crystal	symmetry	case	method	remark	result
tBuNH2 adsorbed on Ru(0001), with a quarter layer of O in hcp hollows (2×2)	-	coverage 0.99 per nm², intact	r²SCAN+rVV10	-	closest bonding distance of adsorbate N to surface Ru 2.25 Å; shortest N-H···O hydrogen bond length, from adsorbate H to acceptor O 2.24 Å; largest C-N bond length change, adsorbed minus free molecule 0.035 Å
Ta on Rh(100) in pseudomorphic registry	-	-	rev-vdW-DF2	the same calculation in r2SCAN+rVV10 missed its lab check on wetting	energy per atom to add ML 1, referenced to strain-free bulk metal (negative if wetting) -0.07 eV; layer-resolved formation energy per atom, ML 2, relative to unstrained bulk metal -0.13 eV; layer-resolved formation energy per atom, ML 3, relative to unstrained bulk metal 0.27 eV; energy per unit area to cover the bare substrate with one monolayer taken from the bulk metal -0.15 J/m²; energy released per atom on forming the first monolayer from free gas-phase atoms (positive if exothermic) 8.33 eV; energy per atom for the first ML to go subsurface, under the outermost substrate layer -1.08 eV
amorphous In-Ga-Zn oxide (In:Ga:Zn = 1:3:2)	-	In atom (bonded to 4 O and 1 H; to 5 O without the defect; 1.83 Å from the defect) at an O vacancy holding one H (charge -1; as H on metal; the missing O was bonded to 2 In, 1 Ga and 1 Zn; nearest metals Ga at 1.8 Å, In at 1.9 Å, Zn at 2.6 Å, In at 3.0 Å and Ga at 3.6 Å)	LAK on r²SCAN geometries	such values missed their lab check, which had only other elements; a learned potential made the glass; it may ionize in a larger cell; metals trap two of the electrons, and in HSE06 such forms are almost never as stable as charge +1	¹¹⁵In C_Q 181 MHz
polar o-ZrO2 with 3.12% of the cations replaced by Sr and 1.56% of the O sites left vacant as compensation	-	ε = -2% (biaxial), (111) film, Zr31SrO63 SQS supercell, uniform P reversal along the tetragonal-mediated path	GGA-PBEsol	not checked against measurements	activation barrier for ferroelectric switching 41.1 meV per formula unit; energy of the switched state relative to the initial state, with the dopant sites unchanged 32.5 meV per formula unit; spontaneous polarisation along c, taken as half the switched charge 52.2 μC/cm2
fcc Cu(111) / Sc-terminated CrB-type ScSi(010) junction	-	stacking from bottom to top, 16:6 coincidence cell, strain ≤ 0.9%, close-packed rows rotated by 5° from one crystal to the next	PBEsol + Landauer transport	the same calculation in r2SCAN missed its lab check on sharp joins of pure metals; an idealized interface	RA 2.88 fΩ m²; average electron reflection coefficient, incident from the bottom Cu 81.6 %; R̄ for electrons incident from the upper ScSi 37.0 %; ballistic Landauer conductance per unit area 0.2056 ×10¹⁵ S/m²
bare Mo(110)	-	reaction MoO2Cl2 → MoO2Cl* + Cl* at a full inhibitor layer of isopropanol (bound by iPrOH → C3H7O* + ½ H2; 3.9 per nm²), less one molecule per cell,, 1.54 nm² cell, gas at 10 Pa	transition-state theory on optB88-vdW//r²SCAN+rVV10	not checked against measurements; an upper limit; with estimated vibrations	log10 of the net turnover frequency in s⁻¹ at 250 °C, neglecting competing reactions 4.2; log10 of the net turnover frequency in s⁻¹ at 400 °C, neglecting competing reactions 4.2; log10 of the net turnover frequency in s⁻¹ at 550 °C, neglecting competing reactions 4.1
vacant O site in amorphous Ga2O3	-	Δμ = 0 relative to ½O2, EF = CBM, sample 5 with 180 atoms	HISS	a learned potential made the glass; not checked against measurements	E_f + Em (lowest formation energy, long-range migration barrier), q = +2 6.48 eV
Si	-	complex of a substitutional germanium impurity and a substitutional zinc impurity, charge -1, spin 1/2, about Cs symmetry, nucleus: Si with 4 Si at 2.35 to 2.36 Å, 5.97 Å from the atom with the most spin	PBEsol on HSE06 geometries	sensitive to the k-mesh	atomic spin population (Voronoi partitioning) 0.023 electrons
3C-SiC	F-43m	Ba on C's site	r²SCAN with HSE06 band edges	an unsure finite-size correction	ZPL energy for electron capture by the +3 charge state 1.12 eV; Franck-Condon shift dFC for capture of an electron by a center of charge +3 0.15 eV; PL band width W(300 K) for electron capture by the +3 state 0.21 eV
gas-phase dissociative electron attachment e⁻ + Ga(OMe)2 → Ga(OMe) + OCH3⁻	-	-	CCSD(T)//ωB97X-D3(BJ)	not checked against measurements	thermochemical threshold at 0 K 0.01 eV
BAs	F-43m	in tension along [110], other stresses relaxed	r²SCAN	-	ε_trans along [001] at ε_axial = +1% -0.2 %; ε_trans along [001] at ε_axial = +2.5% -0.6 %; ε_trans along [001] at ε_axial = +5% -1.1 %; ε_trans along [001] at ε_axial = +7.5% -1.7 %; ε_trans along [001] at ε_axial = +10% -2.3 %; ε_trans along [001] at ε_axial = +12.5% -3.0 %
ring-closed CCCHCHCH adsorbed on the silicon-terminated (111) face of CoSi2	-	-	RPBE//rev-vdW-DF2	the same calculation in rev-vdW-DF2 missed its lab check	formation energy relative to CH4(g) and H2(g) 7.52 eV
gaseous SnMe4	-	name: tetramethyltin	binary-encounter-Bethe (BEB) theory on Hartree-Fock orbitals with an ωB97M-V threshold	not checked against measurements	70 eV total electron ionisation (EI) cross-section 16.5 Å²; 100 eV total electron ionisation (EI) cross-section 15.7 Å²; 200 eV total electron ionisation (EI) cross-section 12.1 Å²; 500 eV total electron ionisation (EI) cross-section 6.88 Å²; 1000 eV total electron ionisation (EI) cross-section 4.12 Å²
AlCu3	Pmmn	migration of a lattice Al atom into a neighboring V_Al site, hop distance d = 4.19 Å, (Δx/a, Δy/b, Δz/c) = (-1, 0, 0), axes chosen so that a < b	LAK + a wind-force scattering model	the same calculation in r2SCAN missed its lab check	wind effective charge–resistivity product K for current along the hop direction (negative if the atom is pushed with the electrons) -46 μΩ·cm
pristine (0001) facet of hexagonal-phase La2O3	-	surface O atom (bonded to 2 La, and to Hf of the adsorbate; 0.9 Å above the adsorbate-free surface's top heavy atom) beside the adsorbed product of the step HfCl4 → HfCl3* + Cl*, adsorbed at a surface density of 0.83 × 10¹⁴ per cm²	r²SCAN ΔSCF on r²SCAN+rVV10 geometries	its lab check passed, but had no case like this; the substrate's O line converged slowly; the product may have lower forms	O 1s CLS in the initial-state approximation, relative to the substrate peak 0.91 eV
Al(111) with 8.2 H per nm² on its terrace	-	etch step *AlH + *H → AlH2(g) (the Al is an adatom, and takes H from the terrace), 1.10 nm² cell	rev-vdW-DF2//r²SCAN+rVV10	not checked against measurements	surface reaction energy before product desorption -0.33 eV; reaction energy to the adsorbed product in its lowest form found -0.48 eV
atomic N adsorbed on TiN(111), with a full layer of O in the places of the next N, and H on one O in three	-	adsorbate surface density 1.08 × 10¹⁸ m⁻²	r²SCAN+rVV10	an idealized termination; a bond of the surface opens	distortion energy of the surface on adsorption 3.24 eV; interaction energy between the deformed adsorbate and the deformed surface -8.53 eV; non-local dispersion part of the adsorption energy 0.05 eV; adsorption-induced change in zero-point energy 0.10 eV; maximum harmonic frequency of the adsorbate 745 1/cm
orthorhombic Ta2Bi2SrO9	Cmc21	tantalum-site zinc, Δμi = 0 for all elements, relative to the elemental phases	r²SCAN with HSE06 band edges	not checked against measurements	defect formation energy E^f for a mid-gap Fermi level 8.30 eV; equilibrium charge state for a mid-gap Fermi level -3 e
monolayer SnSe in the SnS structure	-	in a form with no polar shift, on its own relaxed lattice	GGA-PBEsol	not checked against measurements; it has no polar well	energy relative to the polar phase 0.00 meV per 4-atom cell
isolated neutral C–Lu atom pair	-	lowest electronic state identified	scalar-relativistic r²SCAN	-	E(HOMO) at a distance of 0.5 Å -2.66 eV; E(HOMO) at a distance of 0.6 Å -1.97 eV; E(HOMO) at a distance of 0.7 Å -3.01 eV; E(HOMO) at a distance of 0.8 Å -3.15 eV; E(HOMO) at a distance of 0.9 Å -3.31 eV; E(HOMO) at a distance of 1 Å -3.49 eV
amorphous SiO2 with 4.1 OH per nm²	-	inhibitor layer of pivalic acid (bound by tBuCOOH + OH* → C5H9O2* + H2O), 1.45 nm² cell, 0.7 molecules per nm²	r²SCAN+rVV10	one patch of a glass that a learned potential made; the slab has a lower form	mean O-Si bond length to the surface 1.65 Å; average Bader charge on each molecule's largest adsorbed fragment -0.82 e; difference in cell dipole moment, inhibited minus uninhibited surface (positive if its positive end points outward) 0.03 e Å
interstitial H atom near the interface of a Si3N4 layer on Si(001)	-	0.3 Å from interface 2 into the Si, q = +1: bonded to 1 N, q = -1: bonded to 1 Si	HSE06	one site in one model; shallow levels aren't counted	thermodynamically stable charge state with the Fermi level at the Si valence band maximum 1 e; equilibrium charge state at EF = EC in Si -1 e
reactant complex of the gas-phase ligand exchange Nb((CH3)3CN)(N(CH3)2)3 + AlCl3 → Nb((CH3)3CN)(N(CH3)2)2Cl + Al(N(CH3)2)Cl2	-	spin multiplicity 1	r²SCAN-D4//ωB97X-D3(BJ)	not checked against measurements	enthalpy relative to the separated reactants at 298 K -194.4 kJ mol⁻¹
the aqueous cleavage of the Si-N bond of Si(NHSiH3)2F-NHSiH3 (a cluster model of silicon nitride) by HF with acetic acid	-	3 further explicit waters, etchant at 1 mol/L, its parts already together, associative path	r²SCAN-D4/SMD//B3LYP-D4	this method missed its lab check; the change with temperature is unreliable; ωB97M-V's Si-N barriers are far below those from measured etch rates	log10 of the Eyring rate constant per bond (s⁻¹) at 80 °C and 1 M preassociated etchant 5.7